Calculated properties

Calculations on Mo2LiO6 (P42/mnm) with r²SCAN yield a V/N of 11.0 Å³ per atom.
With RPBE, we obtain for the (121) facet of orthorhombic perovskite CuNdO3 (slab: large) an O adsorption energy (RPBE) of 2.36 eV, a *OOH adsorption energy ΔE from RPBE of 3.98 eV and a ΔE(*O) − ΔE(*OOH) (GGA-RPBE) of -1.63 eV.
With r²SCAN, we obtain for Co4Fe7V (Immm) a bulk modulus of 189 GPa.
Calculations on Zr11C10O2 (P-3m1) with r²SCAN yield a magnetic moment per atom of 0.00 μB per atom.